DFT results

Crystal	System	Method	Remark	non-dissociative adsorption energy (negative if bound) [eV]
pristine TiN(100)	bis(ethylcyclopentadienyl)ruthenium adsorbed on a full inhibitor layer of methanesulfonic acid (bound by MeSO3H → CH3SO3* + ½ H2; 5.6 per nm²), less one molecule per cell,, surface cell area 1.78 nm²	r2SCAN+rVV10	not checked against measurements	-0.88